First-principles data

Within GGA-PBEsol, a thin film exposing the (111) face of AuIn2 (roughly 11 Å in thickness, outermost In sites occupied by Si) is found to have a workfunction of 4.81 eV.

Hf substituting for Sb (site 1 of 2) in a sheet of Bi2Sb2S3Te3 (1 in 4) was studied in PW91 (remark: doubtful: it includes the strain energy of another functional's geometry), where its substitution energy E_sub equals -2.53 eV.

Experiment gives bulk PdSe2 (distorted pyrite-type orthorhombic, Pbca) a band gap of 0.4 eV. pyrite PdSe2(010) surface (film 6.3 angstroms in thickness) was studied in LDA, where its calculated VBM–CBM gap equals 0.00 eV.

A nanosheet of BN in P-6m2 (5-layer stack) was studied in GGA-PBE (remark: doubtful), where its effective mass of electrons equals 0.52 m0.

Within GGA-PBE, a vanadium dopant on a Zn site in Cd2ZnSeTe2 in Imm2 (on 1 of 5 sublattice sites) is found to have a calculated max. energy gap near EF of 0.374 eV and a calculated highest occupied to lowest unoccupied eigenvalue gap of 0.023 eV.

KTl2Bi3S6 in C2/m was studied in LDA, where its direction-averaged hole mass mh (harmonic mean) equals 0.321 m0 and its highest Γ-point phonon frequency of the simulation cell equals 247.5 cm-1.

Bi substituting for Si in β-MoSi2 in P6222 (1 in 18) was studied in PET-OMat-S (machine-learned potential), where its substitution energy E_sub equals 4.17 eV.

InGaSe2 in R3m was studied in LDA, where its C44 equals 12.17 GPa.